Calculated properties

RPBE ΔSCF on r²SCAN+rVV10 geometries predicts that a surface Al atom (bonded to 6 Al, and to O of the adsorbate; 0.4 Å above the adsorbate-free surface's top heavy atom) beside intact adsorbed AlMe2(OiPr) on pristine Al(111) (coverage 0.91 per nm²) (remark: its lab check passed, but had no case like this) has an Al 2p3/2 binding energy (referenced to the Fermi level, calibrated to one measured line) of 73.16 eV and a ΔE<sub>B</sub>(Al 2p3/2) relative to the substrate line of 0.52 eV.